Simulation summary

Within r2SCAN, mullite-type AlBO4Pb is found to have an energy spacing of the two uppermost valence bands of 0.43 eV.